rubidium molybdenum selenide (RbMo3Se3) [No. 176] | HSE06 with spin-orbit coupling | Rashba-like share of the spin pattern at the bottom of the conduction band (HSE06 hybrid functional): 0.00 % | valley splitting energy at the top of the valence band with the HSE06 hybrid functional: 0.000 meV | HSE06 lowest direct band gap minus fundamental band gap, both including spin–orbit coupling: 0.03 eV